First-principles data

Zn diffusion in bulk fcc Cu was studied in r²SCAN (remark: this method missed its lab check), where its ΔE_sub of Zn relative to the most stable Zn state there equals 0.00 eV and its energy of the Zn_Cu–v_Cu pair above the most favourable Zn configuration there equals 1.09 eV.